Computed values

[DFT (r2SCAN)] Ra2MgF6 in Fm-3m: cell volume per atom = 15.9 Å^3/atom
[HSE06+D3] orthorhombic MgSc2Se4 in Cmmm: cell volume per atom = 21.6 Å^3/atom
[r²SCAN+rVV10] tetragonal RbCu3P in P4/nmm: cell volume per atom = 22.5 Å^3/atom
[DFT (r2SCAN)] tetragonal LiPdCu6 in I4/mmm: cell volume per atom = 11.9 Å^3/atom